Relaxed structures from a DFT study of interstitial H near the interface of SiO2 on 4H-SiC(1-100)

They can include metastable forms and reference structures, such as a clean host or a free molecule. Learned potentials proposed many of the starting structures, and made any amorphous part.

A periodic cell (C80H5O69Si112, charge -1), relaxed in r2SCAN:
266
Lattice="12.3112 0 0 0 10.0772 0 -0.1149 0.7693 25.09" pbc="T T T"
C 4.609 7.195 0.149
Si 7.63 5.169 0.188
Si 4.535 5.282 0.174
C 7.766 7.074 0.2
C 1.495 7.188 0.236
H 3.035 10.033 0.167
Si 1.484 5.297 0.315
Si 10.756 5.148 0.35
C 10.749 7.039 0.367
C 6.08 4.579 1.046
Si 6.102 2.694 1.135
Si 3.033 2.787 1.125
C 9.159 4.544 1.123
Si 3.061 7.768 1.133
Si 6.166 7.776 1.054
Si 9.191 2.7 1.224
Si 12.3 2.655 1.16
C -0.005 4.542 1.173
C 3.04 4.681 1.181
Si 9.221 7.762 1.196
Si 12.285 7.765 1.187
C 3.047 9.636 1.191
C 12.241 9.643 1.188
C 6.172 9.658 1.154
C 9.199 9.657 1.173
Si 1.505 0.199 2.043
Si 4.595 0.207 2.02
C 1.533 2.092 2.03
C 4.556 2.106 2.001
Si 7.67 0.191 2.09
Si 10.73 0.19 2.095
C 7.639 2.086 2.059
C 10.749 2.086 2.069
C 6.151 7.12 2.842
Si 6.116 5.222 2.876
Si 9.185 5.217 2.917
C 3.059 7.144 2.917
C 9.215 7.113 2.938
C 12.289 7.109 2.943
Si 12.286 5.209 2.953
Si 3.051 5.257 2.95
Si 1.517 2.712 3.82
Si 4.577 2.718 3.8
Si 7.656 2.708 3.823
Si 10.744 2.712 3.837
C 1.516 4.602 3.84
C 4.59 4.607 3.804
C 7.649 4.588 3.789
C 10.732 4.598 3.816
Si 7.668 7.733 3.805
Si 1.517 7.752 3.828
Si 4.611 7.755 3.796
C 1.504 9.641 3.819
C 4.596 9.646 3.793
C 7.673 9.627 3.843
C 10.744 9.626 3.844
Si 10.746 7.735 3.851
Si 3.053 0.188 4.7
Si 6.12 0.197 4.703
Si 9.215 0.193 4.73
Si 12.283 0.188 4.724
C 3.049 2.086 4.699
C 6.116 2.089 4.683
C 9.203 2.089 4.709
C 12.285 2.088 4.71
C 7.668 7.088 5.543
Si 1.508 5.235 5.619
Si 4.598 5.243 5.588
Si 7.661 5.221 5.578
Si 10.731 5.243 5.603
C 1.513 7.128 5.608
C 4.615 7.135 5.579
C 10.73 7.128 5.619
Si 3.046 2.713 6.475
Si 6.135 2.697 6.466
Si 9.201 2.699 6.498
Si 12.276 2.716 6.488
C 3.055 4.603 6.494
C 6.122 4.587 6.464
C 9.205 4.59 6.482
C 12.27 4.604 6.497
Si 3.072 7.744 6.479
Si 12.269 7.745 6.501
Si 6.199 7.776 6.509
Si 9.139 7.779 6.53
C -0.023 9.635 6.498
C 3.043 9.635 6.479
C 6.093 9.667 6.456
C 9.259 9.672 6.48
C 4.585 2.086 7.332
C 1.498 2.084 7.36
C 7.665 2.058 7.355
C 10.757 2.098 7.402
H 7.677 8.392 7.363
Si 7.674 10.184 7.372
Si 1.509 10.263 7.374
Si 4.584 10.269 7.35
Si 10.76 10.278 7.392
Si 6.117 5.217 8.238
Si 3.056 5.226 8.283
Si 9.214 5.223 8.268
Si 12.262 5.23 8.284
C -0.032 7.122 8.29
C 3.058 7.12 8.271
C 6.109 7.085 8.265
C 9.248 7.091 8.292
Si 1.488 2.698 9.131
Si 4.591 2.705 9.085
Si 7.665 2.699 9.113
C 7.656 4.589 9.1
Si 4.618 7.727 9.146
Si 7.676 7.776 9.082
C 4.598 9.617 9.125
Si 10.756 2.715 9.191
C 1.49 4.589 9.154
C 4.602 4.586 9.174
C 10.735 4.599 9.218
Si 1.514 7.745 9.152
Si 10.736 7.745 9.188
C 1.502 9.631 9.159
C 10.757 9.64 9.179
C 7.684 9.666 9.195
C 3.051 2.045 9.921
C 6.106 2.075 9.965
C 9.202 2.086 10.028
Si 3.063 10.225 10.01
Si 6.131 10.271 10.006
C -0.011 2.097 10.116
Si -0.024 10.27 10.085
Si 9.217 10.282 10.058
Si 7.65 5.249 10.838
Si 1.484 5.238 10.919
C 1.519 7.128 10.937
C 4.66 7.114 10.939
C 7.682 7.142 10.924
Si 4.649 5.221 10.982
Si 10.719 5.261 11.02
C 10.718 7.153 11.004
Si 3.036 2.699 11.614
Si 6.069 2.68 11.712
Si 9.209 2.692 11.795
C 3.033 4.587 11.752
C 9.121 4.567 11.778
Si 3.111 7.697 11.781
Si -0.029 7.765 11.816
Si 6.182 7.8 11.823
C 3.073 9.569 11.801
C 6.133 9.676 11.776
Si -0.015 2.755 11.931
C 6.208 4.553 11.86
C -0.044 4.651 11.934
Si 9.169 7.816 11.867
C -0.019 9.627 11.89
C 9.225 9.696 11.851
C 4.517 2.091 12.596
C 7.604 2.119 12.635
C 1.612 2.05 12.655
C 10.734 2.09 12.723
Si 1.567 10.223 12.688
Si 4.59 10.275 12.66
Si 7.648 10.329 12.677
Si 10.76 10.293 12.795
O 8.7 4.947 13.155
O 3.271 6.926 13.242
O -0.059 7.108 13.325
Si 7.154 4.452 13.516
Si 2.987 5.332 13.455
O 6.382 7.494 13.464
O 8.977 7.564 13.512
Si 0.084 5.507 13.615
H 10.666 2.483 13.747
O 7.308 2.84 13.891
O 2.123 2.516 13.961
Si 3.767 2.773 14.125
H 4.612 9.826 14.069
O 1.561 5.238 14.207
O 1.715 9.721 14.226
O 7.61 9.721 14.198
O 4.002 4.402 14.336
Si 7.656 8.09 14.331
O 10.825 9.834 14.376
O 11.38 5.096 14.806
O 6.649 5.122 14.867
O 4.202 2.077 15.495
O 2.792 7.745 15.745
Si 1.757 9.001 15.664
O 7.651 7.809 15.931
Si 11.187 9.411 15.897
O 0.236 8.519 15.975
Si 11.332 4.687 16.366
Si 6.11 5.163 16.381
O 11.019 3.099 16.456
O 5.078 6.415 16.462
O 9.957 8.673 16.614
O 11.514 0.614 16.816
Si 3.988 7.531 16.83
O 2.278 10.101 16.754
Si 4.196 2.842 16.918
O 5.484 3.789 16.968
O 2.953 3.865 17.092
O 0.446 4.934 17.14
O 10.123 5.456 17.096
O 4.624 9.031 17.099
Si 8.502 8.349 17.237
O 7.418 5.269 17.279
Si 11.697 2.038 17.473
O 0.936 2.427 17.718
Si 3.585 10.155 17.723
Si 1.532 3.932 17.835
O 4.168 1.578 17.942
Si 8.797 5.537 18.02
O 7.772 9.639 17.96
O 3.251 7.106 18.217
O 8.672 7.146 18.351
O 11.031 2.158 18.934
O 8.898 4.367 19.16
O 3.183 9.597 19.195
O 1.811 4.34 19.373
Si 8.021 10.205 19.495
Si 3.337 8.017 19.558
O 9.597 9.799 19.611
O 7.892 1.788 19.78
O 4.825 7.779 20.135
Si 8.562 3.25 20.322
O 11.702 8.164 20.338
Si 11.283 2.166 20.535
O 2.092 7.602 20.475
O 7.019 9.317 20.471
Si 10.678 9.378 20.737
Si 1.208 4.346 20.873
O 11.544 0.645 21.038
O 0.202 3.088 21.017
O 9.905 2.788 21.109
O 0.387 5.741 21.058
Si 0.614 7.349 21.072
Si 6.113 8.068 21.065
O 6.936 6.674 21.23
O 7.781 4.18 21.437
O 2.441 4.152 21.94
O 9.679 8.978 21.933
Si 7.803 5.651 22.161
O 9.245 6.431 22.336
O 5.486 8.338 22.523
O 0.618 7.908 22.572
Si 9.379 7.895 23.064
O 2.937 8.968 23.107
Si 2.745 4.514 23.492
Si 1.408 8.797 23.649
Si 4.474 8.93 23.615
O 4.097 5.424 23.748
O 7.316 5.474 23.708
O 0.771 10.312 23.678
O 4.972 10.495 23.728
O 7.65 0.903 23.853
O 10.498 0.875 23.883
O 1.459 5.43 23.9
O 8 8.241 23.891
H 10.701 5.501 24.029
O 10.657 8.13 24.037
Si 11.986 1.043 24.565
Si 6.175 1.119 24.554
Si 9.074 1.209 24.6
O 2.859 3.266 24.562
O 5.96 2.729 24.74
O -0.089 2.662 24.764
O 9.086 2.832 24.808

A periodic cell (C80H5O69Si112, charge -1), relaxed in r2SCAN:
266
Lattice="12.3112 0 0 0 10.0772 0 -0.1149 0.7693 25.09" pbc="T T T"
Si 7.631 5.167 0.192
Si 4.535 5.281 0.174
C 7.766 7.071 0.203
C 1.496 7.188 0.238
C 4.61 7.195 0.15
H 3.047 10.039 0.178
Si 1.485 5.298 0.315
Si 10.756 5.146 0.352
C 10.749 7.038 0.371
C 6.081 4.575 1.048
Si 6.103 2.689 1.136
Si 3.034 2.784 1.126
C 9.16 4.54 1.125
Si 3.062 7.771 1.134
Si 6.167 7.776 1.055
C 6.168 9.657 1.144
Si 9.191 2.695 1.226
Si 12.301 2.653 1.161
C -0.003 4.541 1.173
C 3.04 4.681 1.181
Si 9.221 7.763 1.199
Si 12.286 7.768 1.188
C 3.052 9.637 1.201
C 12.237 9.645 1.195
C 9.204 9.656 1.165
Si 1.505 0.197 2.047
Si 4.605 0.204 2.04
C 1.534 2.091 2.031
C 4.556 2.105 2
Si 7.67 0.178 2.076
Si 10.722 0.188 2.114
C 7.639 2.083 2.062
C 10.751 2.085 2.068
C 6.147 7.111 2.846
Si 6.111 5.22 2.875
Si 9.191 5.215 2.916
Si 3.051 5.261 2.948
C 3.06 7.148 2.918
C 9.219 7.103 2.942
C 12.29 7.112 2.943
Si 12.289 5.213 2.95
Si 1.519 2.709 3.82
Si 4.572 2.716 3.796
Si 7.657 2.715 3.829
Si 10.753 2.712 3.832
C 1.517 4.601 3.84
C 4.585 4.606 3.801
C 7.649 4.602 3.796
C 10.74 4.598 3.812
Si 7.669 7.726 3.797
Si 1.518 7.758 3.824
Si 4.614 7.774 3.786
Si 10.746 7.755 3.841
C 1.504 9.643 3.825
C 7.673 9.576 3.784
C 4.624 9.656 3.818
C 10.715 9.637 3.868
Si 3.067 0.185 4.697
Si 12.268 0.185 4.72
C -0.022 2.086 4.711
C 3.047 2.085 4.701
C 6.104 2.107 4.682
C 9.221 2.111 4.707
Si 6.221 0.21 4.761
Si 9.108 0.211 4.788
H 7.671 0.786 5.602
Si 1.509 5.229 5.616
Si 4.589 5.23 5.58
Si 7.662 5.231 5.585
Si 10.742 5.229 5.593
C 1.514 7.123 5.607
C 4.595 7.118 5.568
C 7.67 7.12 5.588
C 10.755 7.111 5.606
Si 3.047 2.704 6.473
Si 6.129 2.713 6.46
Si 9.21 2.716 6.492
Si 12.277 2.706 6.486
C 3.054 4.596 6.496
C 6.12 4.6 6.468
C 9.21 4.604 6.486
C 12.272 4.596 6.499
Si -0.029 7.747 6.499
Si 3.062 7.746 6.479
Si 6.126 7.737 6.478
Si 9.22 7.737 6.496
C -0.021 9.633 6.5
C 3.041 9.633 6.481
C 6.082 9.587 6.51
C 9.265 9.589 6.535
C 4.589 2.075 7.332
Si 7.672 10.293 7.258
C 1.499 2.081 7.362
C 7.666 2.112 7.377
C 10.754 2.086 7.401
Si 4.583 10.249 7.36
Si 1.509 10.263 7.372
Si 10.76 10.257 7.401
Si 6.126 5.227 8.239
Si 3.057 5.225 8.281
Si 9.208 5.231 8.268
Si 12.262 5.228 8.281
C -0.036 7.121 8.29
C 3.063 7.119 8.272
C 6.145 7.111 8.253
C 9.213 7.116 8.277
Si 1.489 2.698 9.13
Si 4.596 2.703 9.081
Si 7.666 2.715 9.132
C 7.657 4.601 9.11
Si 4.625 7.736 9.143
Si 7.677 7.769 9.144
C 4.592 9.618 9.135
C 7.682 9.648 9.119
Si 10.752 2.712 9.187
C 1.491 4.59 9.154
C 4.609 4.593 9.172
C 10.73 4.605 9.216
Si 1.515 7.746 9.153
Si 10.73 7.753 9.185
C 1.503 9.632 9.161
C 10.764 9.64 9.189
C 3.053 2.048 9.921
C 6.11 2.073 9.967
C 9.199 2.083 10.031
Si 3.062 10.228 10.014
Si 6.142 10.264 9.982
Si 9.206 10.274 10.034
C -0.012 2.1 10.116
Si -0.022 10.272 10.089
Si 7.649 5.245 10.848
Si 1.485 5.237 10.919
C 1.52 7.128 10.937
C 4.664 7.115 10.936
C 7.682 7.141 10.94
Si 4.65 5.222 10.982
Si 10.719 5.26 11.02
C 10.714 7.153 11.001
Si 3.037 2.7 11.615
Si 6.069 2.677 11.714
Si 9.211 2.688 11.797
C 3.034 4.588 11.751
C 9.122 4.565 11.782
Si 3.112 7.698 11.78
Si -0.029 7.766 11.814
Si 6.176 7.806 11.831
C 3.073 9.569 11.805
C 6.14 9.679 11.764
C 9.221 9.697 11.84
Si -0.015 2.755 11.93
C 6.208 4.553 11.865
C -0.044 4.651 11.934
Si 9.175 7.822 11.876
C -0.017 9.628 11.893
C 4.516 2.092 12.598
C 7.604 2.118 12.637
C 1.612 2.051 12.655
C 10.736 2.09 12.725
Si 1.568 10.224 12.693
Si 4.595 10.277 12.653
Si 7.649 10.329 12.673
Si 10.759 10.293 12.79
O 8.7 4.944 13.159
O 3.279 6.927 13.239
O 12.244 7.108 13.321
Si 7.155 4.448 13.523
Si 2.989 5.334 13.455
O 6.381 7.496 13.466
O 8.976 7.565 13.515
Si 0.083 5.508 13.615
H 10.669 2.479 13.75
O 7.309 2.836 13.894
O 2.122 2.521 13.96
Si 3.766 2.774 14.127
H 4.63 9.824 14.061
O 1.562 5.245 14.204
O 1.718 9.726 14.232
O 7.61 9.723 14.195
O 4.003 4.402 14.336
Si 7.655 8.093 14.335
O 10.818 9.829 14.37
O 11.381 5.094 14.806
O 6.65 5.121 14.871
O 4.198 2.076 15.496
O 2.79 7.744 15.746
Si 1.755 9.001 15.668
O 7.648 7.812 15.933
Si 11.183 9.411 15.893
O 0.232 8.518 15.97
Si 11.33 4.686 16.367
Si 6.106 5.163 16.386
O 11.016 3.099 16.458
O 5.074 6.414 16.461
O 9.954 8.674 16.611
O 11.514 0.616 16.806
Si 3.985 7.531 16.832
O 2.273 10.097 16.762
Si 4.192 2.842 16.921
O 5.482 3.787 16.968
O 2.95 3.865 17.093
O 0.443 4.935 17.142
O 10.117 5.456 17.092
O 4.621 9.031 17.099
Si 8.501 8.35 17.241
O 7.412 5.272 17.286
Si 11.695 2.036 17.473
O 0.934 2.428 17.716
Si 3.583 10.152 17.728
Si 1.529 3.933 17.838
O 4.164 1.577 17.944
Si 8.795 5.535 18.023
O 7.772 9.639 17.963
O 3.249 7.105 18.219
O 8.673 7.146 18.352
O 11.03 2.15 18.934
O 8.897 4.365 19.16
O 3.185 9.594 19.2
O 1.809 4.341 19.374
Si 8.021 10.202 19.5
Si 3.336 8.013 19.562
O 9.596 9.794 19.614
O 7.892 1.787 19.783
O 4.824 7.773 20.136
Si 8.562 3.248 20.325
O 11.7 8.159 20.34
Si 11.284 2.162 20.536
O 2.09 7.598 20.476
O 7.016 9.314 20.472
Si 10.677 9.374 20.74
Si 1.208 4.344 20.876
O 0.204 3.084 21.013
O 11.545 10.718 21.038
O 9.907 2.787 21.108
O 0.386 5.739 21.061
Si 0.612 7.346 21.076
Si 6.112 8.063 21.068
O 6.937 6.671 21.23
O 7.782 4.178 21.438
O 2.441 4.151 21.941
O 9.677 8.976 21.936
Si 7.804 5.649 22.164
O 9.245 6.43 22.338
O 5.484 8.33 22.524
O 0.617 7.91 22.574
Si 9.378 7.894 23.068
O 2.936 8.965 23.107
Si 2.746 4.514 23.493
Si 4.474 8.93 23.615
O 4.098 5.423 23.747
O 7.316 5.473 23.71
Si 1.408 8.798 23.652
O 0.772 10.312 23.684
O 4.973 10.495 23.715
O 7.651 0.905 23.85
O 10.502 0.879 23.876
O 1.461 5.432 23.899
O 7.998 8.239 23.895
H 10.701 5.501 24.031
O 10.656 8.13 24.041
Si 6.172 1.118 24.549
Si 11.985 1.043 24.57
Si 9.077 1.208 24.597
O 2.858 3.265 24.562
O 5.959 2.729 24.739
O -0.086 2.663 24.764
O 9.087 2.831 24.808

A periodic cell (C80H5O69Si112, charge +1), relaxed in r2SCAN:
266
Lattice="12.3112 0 0 0 10.0772 0 -0.1149 0.7693 25.09" pbc="T T T"
C 4.608 7.183 0.145
Si 7.628 5.154 0.174
Si 4.531 5.269 0.162
C 7.767 7.062 0.195
C 1.496 7.182 0.231
H 3.04 10.032 0.168
Si 10.759 5.133 0.338
Si 1.486 5.292 0.303
C 10.751 7.028 0.359
C 6.083 4.564 1.05
Si 6.162 7.76 1.028
Si 6.098 2.681 1.142
Si 3.03 2.784 1.115
C 9.158 4.529 1.124
Si 3.059 7.762 1.118
Si -0.006 2.653 1.152
Si 9.194 2.685 1.229
C -0.003 4.537 1.171
C 3.04 4.677 1.182
Si 9.225 7.748 1.175
Si 12.289 7.759 1.173
C 3.048 9.631 1.191
C 6.174 9.643 1.175
C 9.2 9.643 1.191
C 12.242 9.638 1.188
Si 1.505 0.197 2.037
Si 4.589 0.207 2.019
C 1.534 2.089 2.03
C 4.554 2.102 2.007
Si 7.674 0.168 2.07
Si 10.741 0.19 2.091
C 7.641 2.06 2.09
C 10.753 2.082 2.074
C 6.131 7.103 2.831
Si 6.101 5.194 2.863
Si 9.198 5.19 2.903
Si 12.292 5.208 2.942
Si 3.045 5.257 2.941
C 3.057 7.146 2.913
C 9.23 7.097 2.929
C 12.289 7.109 2.938
Si 7.661 7.563 3.748
Si 1.518 2.715 3.814
Si 4.561 2.724 3.796
Si 7.655 2.713 3.837
Si 10.761 2.719 3.831
C 1.515 4.604 3.84
C 4.583 4.608 3.805
C 7.649 4.602 3.798
C 10.739 4.6 3.815
Si 10.762 7.737 3.84
Si 1.517 7.753 3.823
Si 4.594 7.758 3.787
C 1.504 9.64 3.818
C 4.59 9.649 3.802
C 10.748 9.63 3.851
C 7.669 9.661 3.903
Si -0.015 0.194 4.728
Si 3.039 0.194 4.705
Si 6.057 0.25 4.73
C -0.023 2.09 4.713
C 3.045 2.088 4.703
C 6.106 2.113 4.698
C 9.215 2.115 4.724
Si 9.283 0.254 4.757
H 7.715 8.997 4.79
Si 1.508 5.234 5.618
Si 4.585 5.234 5.586
Si 7.661 5.218 5.596
Si 10.744 5.232 5.6
C 1.513 7.129 5.605
C 4.596 7.131 5.569
C 7.668 7.123 5.573
C 10.752 7.124 5.607
Si 3.041 2.715 6.479
Si 6.12 2.722 6.477
Si 9.215 2.725 6.511
Si 12.28 2.717 6.492
C 3.053 4.605 6.496
C 6.119 4.606 6.469
C 9.208 4.61 6.486
C 12.271 4.606 6.499
Si 9.223 7.749 6.495
Si -0.025 7.752 6.509
Si 3.055 7.751 6.489
Si 6.12 7.75 6.477
C -0.028 9.64 6.5
C 3.047 9.64 6.481
C 6.13 9.647 6.476
C 9.216 9.647 6.498
C 4.587 2.088 7.334
C 1.498 2.09 7.364
C 7.665 2.096 7.357
C 10.752 2.099 7.403
Si 1.508 10.273 7.386
Si 4.583 10.271 7.369
Si 7.672 10.283 7.382
Si 10.759 10.278 7.411
Si 6.121 5.236 8.245
C 6.145 7.13 8.241
Si 3.053 5.233 8.29
Si 9.209 5.241 8.275
Si 12.263 5.236 8.29
C -0.037 7.129 8.29
C 3.061 7.128 8.271
C 9.21 7.135 8.265
Si 1.487 2.709 9.14
Si 4.591 2.716 9.094
Si 7.663 2.721 9.137
C 7.656 4.608 9.102
C 4.596 9.626 9.127
C 7.68 9.646 9.145
Si 10.753 2.725 9.2
C 1.49 4.599 9.155
C 4.607 4.605 9.171
C 10.728 4.617 9.216
Si 4.62 7.742 9.15
Si 1.514 7.753 9.163
Si 7.675 7.762 9.158
Si 10.733 7.76 9.193
C 1.502 9.64 9.161
C 10.756 9.648 9.181
C 3.052 2.058 9.922
C 6.109 2.082 9.966
C 9.196 2.091 10.029
Si 3.059 10.238 10.022
Si 6.128 10.275 10.006
C -0.015 2.109 10.117
Si -0.022 10.282 10.097
Si 9.217 10.285 10.058
Si 1.483 5.245 10.929
Si 7.646 5.246 10.857
C 1.518 7.136 10.938
C 4.664 7.123 10.931
C 7.68 7.145 10.937
Si 4.647 5.23 10.993
Si 10.719 5.268 11.031
C 10.711 7.161 10.996
Si 3.036 2.709 11.625
Si 6.066 2.686 11.726
Si 9.21 2.696 11.808
C 3.034 4.597 11.752
C 9.121 4.572 11.783
Si 3.11 7.707 11.784
Si -0.03 7.774 11.819
Si 6.173 7.811 11.838
C 3.074 9.578 11.801
C 6.138 9.684 11.768
C 9.22 9.704 11.843
Si -0.015 2.765 11.942
C 6.206 4.56 11.864
C -0.045 4.66 11.935
Si 9.175 7.827 11.883
C -0.02 9.636 11.889
C 4.515 2.098 12.599
C 7.603 2.124 12.64
C 1.611 2.058 12.659
C 10.734 2.096 12.727
Si 1.568 10.23 12.702
Si 4.591 10.285 12.664
Si 7.648 10.336 12.685
Si 10.761 10.3 12.803
O 8.696 4.953 13.154
O 3.285 6.934 13.235
O 12.236 7.114 13.319
Si 7.154 4.457 13.536
Si 2.99 5.343 13.464
O 6.381 7.497 13.462
O 8.971 7.567 13.511
Si 0.078 5.517 13.628
H 10.664 2.486 13.753
O 7.306 2.843 13.892
O 2.122 2.532 13.958
Si 3.767 2.78 14.139
H 4.629 9.823 14.066
O 1.561 5.258 14.202
O 1.722 9.718 14.228
O 7.607 9.721 14.196
O 4.007 4.409 14.332
Si 7.652 8.09 14.345
O 10.818 9.826 14.369
O 11.373 5.093 14.804
O 6.647 5.132 14.875
O 4.205 2.075 15.497
O 2.791 7.741 15.743
Si 1.756 8.998 15.674
O 7.644 7.806 15.935
Si 11.182 9.406 15.9
O 0.231 8.515 15.962
Si 11.327 4.685 16.371
Si 6.106 5.164 16.397
O 11.012 3.098 16.454
O 5.073 6.413 16.462
O 9.949 8.667 16.602
O 11.51 0.614 16.804
Si 3.984 7.529 16.836
O 2.273 10.098 16.759
Si 4.196 2.838 16.928
O 5.486 3.784 16.967
O 2.952 3.861 17.083
O 0.447 4.934 17.13
O 10.119 5.459 17.094
O 4.619 9.028 17.103
Si 8.5 8.347 17.244
O 7.417 5.27 17.286
Si 11.693 2.035 17.469
O 0.932 2.425 17.71
Si 3.581 10.151 17.731
Si 1.529 3.929 17.827
O 4.165 1.574 17.946
Si 8.798 5.537 18.026
O 7.768 9.638 17.955
O 3.246 7.101 18.221
O 8.672 7.146 18.357
O 11.028 2.145 18.932
O 8.9 4.369 19.167
O 3.179 9.592 19.202
O 1.806 4.337 19.366
Si 8.017 10.205 19.488
Si 3.329 8.011 19.56
O 9.591 9.791 19.609
O 7.89 1.785 19.778
O 4.812 7.77 20.152
Si 8.563 3.242 20.317
O 11.691 8.151 20.341
Si 11.28 2.156 20.532
O 2.086 7.597 20.482
O 7.016 9.314 20.467
Si 10.673 9.372 20.729
Si 1.203 4.333 20.861
O 0.202 3.074 21.018
O 11.537 10.713 21.046
O 9.903 2.78 21.11
O 0.384 5.728 21.065
Si 0.606 7.335 21.063
Si 6.114 8.066 21.055
O 6.938 6.673 21.236
O 7.778 4.166 21.441
O 2.438 4.138 21.933
O 9.675 8.974 21.935
Si 7.799 5.637 22.149
O 9.242 6.413 22.352
O 5.506 8.345 22.528
O 0.609 7.892 22.573
Si 9.38 7.884 23.052
O 2.937 8.959 23.107
Si 2.744 4.499 23.474
Si 1.404 8.787 23.63
Si 4.474 8.92 23.599
O 4.097 5.408 23.748
O 7.307 5.461 23.707
O 0.775 10.305 23.683
O 4.959 10.487 23.759
O 7.646 0.882 23.866
O 10.494 0.858 23.899
O 1.462 5.415 23.9
O 8.007 8.24 23.901
H 10.696 5.477 24.021
O 10.656 8.118 24.036
Si 11.989 1.037 24.556
Si 6.173 1.108 24.555
Si 9.07 1.197 24.596
O 2.861 3.257 24.563
O -0.094 2.657 24.764
O 5.968 2.716 24.756
O 9.072 2.816 24.82
